Computed values

A neutral Mo vacancy (site 3 of 5) in WMo11 (space group Immm, no. 71) (supercell size: 24 atoms, chemical potential limit: Mo-rich) was studied in mBEEF (remark: doubtful: it includes the strain energy of another functional's geometry), where its E_f equals 3.46 eV. Neutral Ti on the Ge site in TiGeO4 (space group Cmmm, no. 65) (24 atoms per supercell, pure elements as reference) was studied in r2SCAN, where its E_f equals -4.30 eV. A neutral Pt vacancy in YPtSi (space group Pnma) (24-atom cell, from the pure elements) was studied in r2SCAN, where its E_f equals 3.25 eV. A neutral W vacancy (8-fold site) in TaW2MoAs6 (space group Cm) (30-atom cell, from the pure elements) was studied in HSE06 (remark: doubtful: it includes the strain energy of another functional's geometry), where its E_f equals 2.42 eV. Neutral Zr on the Mg site in MgZrAuAg (space group F-43m, no. 216) (32 atoms per supercell, pure elements as reference) was studied in HSE06 (remark: doubtful: it includes the strain energy of another functional's geometry), where its E_f equals 1.14 eV. A neutral H interstitial in Mo12Ir2PtAl (space group Pmm2, no. 25) (32 atoms per supercell, pure elements as reference) was studied in r²SCAN+SOC (remark: doubtful: it includes the strain energy of another functional's geometry), where its E_f equals 0.42 eV. A neutral Se vacancy (next to 3 Cd and 1 Hg) in Cd3HgSe2Te2 (space group Pm, no. 6) (32 atoms per supercell, pure elements as reference) was studied in PET-MAD-S 1.6 (machine-learned potential), where its E_f equals 2.15 eV. Within SevenNet-0+D3(BJ) (machine-learned potential), neutral Ba on the Sr site (12-fold site) in BaSr8As6 (space group R-3, no. 148) (30 atoms per supercell, pure elements as reference) (remark: doubtful: it relaxed to a cell whose proportions differ from the given one's by over 8%) is found to have an E_f of -0.03 eV. Within PBEsol, a neutral Ga vacancy (site 4 of 4) in Ga2AlAs2Sb (space group Pm, no. 6) (24 atoms per supercell, pure elements as reference) (remark: doubtful) is found to have an E_f of 2.09 eV. A neutral Ga self-interstitial in Ga3P2As (space group P3m1, no. 156) (48 atoms per supercell, pure elements as reference) was studied in MS0 (remark: doubtful: it includes the strain energy of another functional's geometry), where its E_f equals 3.08 eV. A neutral Ti self-interstitial in TiMo3Te8 (space group P-6m2, no. 187) (36 atoms per supercell, pure elements as reference) was studied in rVV10, where its E_f equals 1.01 eV. Within r2SCAN, a neutral Rh vacancy in Zr2RhPt3Si4 (space group P-4m2, no. 115) (40 atoms per supercell, pure elements as reference) is found to have an E_f of 2.38 eV. Within PET-OMat-S (machine-learned potential), neutral Ge on the C site (site 2 of 2) in Ge3Si2C3 (space group Fmm2, no. 42) (40 atoms per supercell, pure elements as reference) is found to have an E_f of 0.34 eV. Neutral Se on the S site (site 2 of 2) in Pb6S3Se2Te (space group P-3m1, no. 164) (36 atoms per supercell, pure elements as reference) was studied in PET-OMat-S (machine-learned potential), where its E_f equals -0.02 eV. Within PBEsol, a neutral Mg-on-Zn antisite in MgCdZn2O4 (space group I-42m) (32-atom cell, from the pure elements) is found to have an E_f of -2.44 eV. Within r2SCAN, a neutral Ba vacancy (site 1 of 2) in Ba3TaSn2O9 (space group P4/mmm, no. 123) (30 atoms per supercell, pure elements as reference) is found to have an E_f of 3.54 eV. A neutral Sc vacancy (8-fold site) in Sc4Pd2AgIn (space group R-3m, no. 166) (32 atoms per supercell, pure elements as reference) was studied in r2SCAN, where its E_f equals 1.91 eV. Within PBEsol, a neutral Br vacancy in Bi3O4Br (space group P4/mmm, no. 123) (32 atoms per supercell, pure elements as reference) is found to have an E_f of 2.75 eV. A neutral O interstitial in Ti7CuAl6 (space group P2/m, no. 10) (28 atoms per supercell, pure elements as reference) was studied in r²SCAN+rVV10 (remark: doubtful: it includes the strain energy of another functional's geometry), where its E_f equals -3.84 eV. Within r2SCAN, neutral Sc on the In site in Sc4InN3 (space group P6_3/mmc, no. 194) (48 atoms per supercell, pure elements as reference) is found to have an E_f of 1.68 eV. Within HSE06, a neutral Au vacancy (site 2 of 2) in MgAu6In (space group P-6m2, no. 187) (24 atoms per supercell, pure elements as reference) (remark: doubtful: it includes the strain energy of another functional's geometry) is found to have an E_f of 0.53 eV. A neutral S vacancy (4-fold site) in SrCo6S8 (space group R-3) (30-atom cell, from the pure elements) was studied in r2SCAN, where its E_f equals 2.52 eV. Within MACE-MPA-0 (machine-learned potential), a neutral O interstitial in Sr3Au4Cu2 (space group C2/m, no. 12) (27 atoms per supercell, pure elements as reference) is found to have an E_f of -2.74 eV. Within HSE06, a neutral Ti vacancy in TiTaGe (space group I4/mmm, no. 139) (30 atoms per supercell, pure elements as reference) (remark: doubtful: it includes the strain energy of another functional's geometry) is found to have an E_f of 3.80 eV.